Calculated properties

bimolecular gas-phase exchange RuHCl3 + SiH4 → RuH2Cl2 + SiH3Cl by transition-state theory with Eckart tunneling on r2SCAN-D4//ωB97X-D3(BJ) (remark: not checked against measurements; a ground state's spin is unsure; spin-contaminated; needs a change of spin, so may be far slower; a path in another spin may be far faster) => log10 of the high-pressure rate constant k∞ (cm³ molecule⁻¹ s⁻¹) on the singlet potential energy surface at T = 100 °C -12.7, log10 of the high-pressure rate constant k∞ (cm³ molecule⁻¹ s⁻¹) on the singlet potential energy surface at T = 200 °C -12.8, log10 of the high-pressure rate constant k∞ (cm³ molecule⁻¹ s⁻¹) on the singlet potential energy surface at T = 300 °C -12.9, log10 of the high-pressure rate constant k∞ (cm³ molecule⁻¹ s⁻¹) on the singlet potential energy surface at T = 400 °C -12.9
gas-phase oxidative-addition pathway from Pt(PF3)3 + HI to PtHI(PF3)3 by transition-state theory with Eckart tunneling on PW6B95-D3(BJ)//ωB97X-D3(BJ) (remark: the same calculation in ωB97M-V missed its lab check on rates; a lower saddle may exist; part of the path wasn't followed, so the barrier may be higher; overstated, as the saddle lies below the reactants; may be far slower at low pressure) => log10 k at 100 °C (high-pressure limit, k in cm³ molecule⁻¹ s⁻¹) -11.7, log10 k at 200 °C (high-pressure limit, k in cm³ molecule⁻¹ s⁻¹) -12.0, log10 k at 300 °C (high-pressure limit, k in cm³ molecule⁻¹ s⁻¹) -12.2, log10 k at 400 °C (high-pressure limit, k in cm³ molecule⁻¹ s⁻¹) -12.3
bimolecular gas-phase exchange SiH(CH2CH3)(CH3)2 + Zn(C2H5)2 → SiH(CH2CH3)2(CH3) + Zn(C2H5)(CH3) by transition-state theory with Eckart tunneling on PW6B95-D3(BJ)//ωB97X-D3(BJ) (remark: not checked against measurements) => log10 k at 100 °C (high-pressure limit, k in cm³ molecule⁻¹ s⁻¹) -42.1, log10 k at 200 °C (high-pressure limit, k in cm³ molecule⁻¹ s⁻¹) -36.8, log10 k at 300 °C (high-pressure limit, k in cm³ molecule⁻¹ s⁻¹) -33.3, log10 k at 400 °C (high-pressure limit, k in cm³ molecule⁻¹ s⁻¹) -30.8
gas-phase ligand exchange Ti(CH3)2Cp2 + AlCl3 → Ti(CH3)2CpCl + AlCpCl2 by transition-state theory with Eckart tunneling on r2SCAN-D4//ωB97X-D3(BJ) (remark: not checked against measurements; a lower saddle may exist) => log10 k at 100 °C (high-pressure limit, k in cm³ molecule⁻¹ s⁻¹) -17.3, log10 k at 200 °C (high-pressure limit, k in cm³ molecule⁻¹ s⁻¹) -16.8, log10 k at 300 °C (high-pressure limit, k in cm³ molecule⁻¹ s⁻¹) -16.5, log10 k at 400 °C (high-pressure limit, k in cm³ molecule⁻¹ s⁻¹) -16.2
gas-phase protolytic ligand exchange between Ti(CH3)Cl3 and (CH3)2NNH2 forming Ti(CH3N(CH3)NH)(CH3)Cl2 and HCl by transition-state theory with Eckart tunneling on PBE0-D3(BJ)//ωB97X-D3(BJ) (remark: the same calculation in ωB97M-V missed its lab check on rates) => log10 k at 100 °C (high-pressure limit, k in cm³ molecule⁻¹ s⁻¹) -17.8, log10 k at 200 °C (high-pressure limit, k in cm³ molecule⁻¹ s⁻¹) -17.4, log10 k at 300 °C (high-pressure limit, k in cm³ molecule⁻¹ s⁻¹) -17.1, log10 k at 400 °C (high-pressure limit, k in cm³ molecule⁻¹ s⁻¹) -16.8
reaction of InF3 with PH3 to form In(PH2)F2 and HF in the gas phase by transition-state theory with Eckart tunneling on r2SCAN-D4//ωB97X-D3(BJ) (remark: the same calculation in ωB97M-V missed its lab check on rates) => log10 k at 100 °C (high-pressure limit, k in cm³ molecule⁻¹ s⁻¹) -12.4, log10 k at 200 °C (high-pressure limit, k in cm³ molecule⁻¹ s⁻¹) -12.6, log10 k at 300 °C (high-pressure limit, k in cm³ molecule⁻¹ s⁻¹) -12.6, log10 k at 400 °C (high-pressure limit, k in cm³ molecule⁻¹ s⁻¹) -12.6
gas-phase abstraction Rh(MeCp)(chd) + NH2 → Rh(cyclo[C(CH2)CHCHCHCH])(chd) + NH3, chd: 1,3-cyclohexadiene by transition-state theory with Eckart tunneling on ωB97M-V//ωB97X-D3(BJ) (remark: not checked against measurements) => log10 k at 100 °C (high-pressure limit, k in cm³ molecule⁻¹ s⁻¹) -16.8, log10 k at 200 °C (high-pressure limit, k in cm³ molecule⁻¹ s⁻¹) -16.3, log10 k at 300 °C (high-pressure limit, k in cm³ molecule⁻¹ s⁻¹) -15.9, log10 k at 400 °C (high-pressure limit, k in cm³ molecule⁻¹ s⁻¹) -15.5
gas-phase oxygen transfer Rh(acac)(cod) + N2O → RhO(acac)(cod) + N2, acac: acetylacetonate, cod: 1,5-cyclooctadiene by transition-state theory with Eckart tunneling on PBE0-D3(BJ)//ωB97X-D3(BJ) (remark: the same calculation in ωB97M-V missed its lab check on rates; needs a change of spin, so may be far slower; a far lower saddle may exist) => base-10 logarithm of the bimolecular rate constant in cm³ molecule⁻¹ s⁻¹ for the triplet path at 100 °C in the high-pressure limit -38.9, base-10 logarithm of the bimolecular rate constant in cm³ molecule⁻¹ s⁻¹ for the triplet path at 200 °C in the high-pressure limit -33.4, base-10 logarithm of the bimolecular rate constant in cm³ molecule⁻¹ s⁻¹ for the triplet path at 300 °C in the high-pressure limit -29.8, base-10 logarithm of the bimolecular rate constant in cm³ molecule⁻¹ s⁻¹ for the triplet path at 400 °C in the high-pressure limit -27.2
the gas-phase abstraction SiCl(CH3)3 + GeH3 → Si(CH3)3 + GeH3Cl by transition-state theory with Eckart tunneling on CCSD(T)//ωB97X-D3(BJ) (remark: this method's rates of abstraction were about tenfold off measurements; its basis overbinds saddles with such heavy atoms, so the barrier is probably too low) => log10 k at 100 °C (high-pressure limit, k in cm³ molecule⁻¹ s⁻¹) -30.6, log10 k at 200 °C (high-pressure limit, k in cm³ molecule⁻¹ s⁻¹) -27.0, log10 k at 300 °C (high-pressure limit, k in cm³ molecule⁻¹ s⁻¹) -24.6, log10 k at 400 °C (high-pressure limit, k in cm³ molecule⁻¹ s⁻¹) -22.9
gas-phase formation of SiHI2SiCl3 and H2 from SiH2I2 and SiHCl3 by silylation by transition-state theory with Eckart tunneling on CCSD(T)//ωB97X-D3(BJ) (remark: not checked against measurements; its basis overbinds saddles with such heavy atoms, so the barrier is probably too low) => log10 k at 100 °C (high-pressure limit, k in cm³ molecule⁻¹ s⁻¹) -53.6, log10 k at 200 °C (high-pressure limit, k in cm³ molecule⁻¹ s⁻¹) -45.5, log10 k at 300 °C (high-pressure limit, k in cm³ molecule⁻¹ s⁻¹) -40.1, log10 k at 400 °C (high-pressure limit, k in cm³ molecule⁻¹ s⁻¹) -36.3
reaction of SiHClF2 with HF to form SiHF3 and HCl in the gas phase by transition-state theory with Eckart tunneling on PBE0-D3(BJ)//ωB97X-D3(BJ) (remark: the same calculation in ωB97M-V missed its lab check on rates) => log10 k at 100 °C (high-pressure limit, k in cm³ molecule⁻¹ s⁻¹) -26.6, log10 k at 200 °C (high-pressure limit, k in cm³ molecule⁻¹ s⁻¹) -23.8, log10 k at 300 °C (high-pressure limit, k in cm³ molecule⁻¹ s⁻¹) -21.9, log10 k at 400 °C (high-pressure limit, k in cm³ molecule⁻¹ s⁻¹) -20.6
bimolecular gas-phase exchange MoO2Cl2 + GeH4 → MoH(O)2Cl + GeH3Cl by transition-state theory with Eckart tunneling on PW6B95-D3(BJ)//ωB97X-D3(BJ) (remark: not checked against measurements) => log10 k at 100 °C (high-pressure limit, k in cm³ molecule⁻¹ s⁻¹) -29.9, log10 k at 200 °C (high-pressure limit, k in cm³ molecule⁻¹ s⁻¹) -26.4, log10 k at 300 °C (high-pressure limit, k in cm³ molecule⁻¹ s⁻¹) -24.1, log10 k at 400 °C (high-pressure limit, k in cm³ molecule⁻¹ s⁻¹) -22.4
reaction of SiBr3NH2 with NH3 to form SiBr2(NH2)2 and HBr in the gas phase by transition-state theory with Eckart tunneling on CCSD(T)//ωB97X-D3(BJ) (remark: the same calculation in ωB97M-V missed its lab check on rates; its basis overbinds saddles with such heavy atoms, so the barrier is probably too low) => log10 k at 100 °C (high-pressure limit, k in cm³ molecule⁻¹ s⁻¹) -17.7, log10 k at 200 °C (high-pressure limit, k in cm³ molecule⁻¹ s⁻¹) -17.0, log10 k at 300 °C (high-pressure limit, k in cm³ molecule⁻¹ s⁻¹) -16.5, log10 k at 400 °C (high-pressure limit, k in cm³ molecule⁻¹ s⁻¹) -16.1
the gas-phase protolysis WCl5 + H2O2 → W(OOH)Cl4 + HCl by transition-state theory with Eckart tunneling on PBE0-D3(BJ)//ωB97X-D3(BJ) (remark: the same calculation in ωB97M-V missed its lab check on rates; strong spin-orbit coupling is left out) => log10 k at 100 °C (high-pressure limit, k in cm³ molecule⁻¹ s⁻¹) -15.3, log10 k at 200 °C (high-pressure limit, k in cm³ molecule⁻¹ s⁻¹) -15.0, log10 k at 300 °C (high-pressure limit, k in cm³ molecule⁻¹ s⁻¹) -14.8, log10 k at 400 °C (high-pressure limit, k in cm³ molecule⁻¹ s⁻¹) -14.6
gas-phase reaction HfCpCl3 + Si(OCH3)(OSiH3)3 → Hf(CH3O)Cl3 + Si(OSiH3)3(cyclo[CHCHCHCHCH]), second reactant: a molecular model of a methoxy group; surface modeled: silica by transition-state theory with Eckart tunneling on PW6B95-D3(BJ)//ωB97X-D3(BJ) (remark: not checked against measurements; another of the model's groups binds in the highest saddle, which may lie too low) => log10 k at 100 °C (high-pressure limit, k in cm³ molecule⁻¹ s⁻¹) -34.8, log10 k at 200 °C (high-pressure limit, k in cm³ molecule⁻¹ s⁻¹) -31.3, log10 k at 300 °C (high-pressure limit, k in cm³ molecule⁻¹ s⁻¹) -28.9, log10 k at 400 °C (high-pressure limit, k in cm³ molecule⁻¹ s⁻¹) -27.2
the gas-phase ligand exchange MoHCp(CO)3 + SiH2Cl2 → MoCpCl(CO)3 + SiH3Cl by transition-state theory with Eckart tunneling on PW6B95-D3(BJ)//ωB97X-D3(BJ) (remark: not checked against measurements; part of the path wasn't followed, so the barrier may be higher) => log10 k at 100 °C (high-pressure limit, k in cm³ molecule⁻¹ s⁻¹) -35.5, log10 k at 200 °C (high-pressure limit, k in cm³ molecule⁻¹ s⁻¹) -31.2, log10 k at 300 °C (high-pressure limit, k in cm³ molecule⁻¹ s⁻¹) -28.4, log10 k at 400 °C (high-pressure limit, k in cm³ molecule⁻¹ s⁻¹) -26.3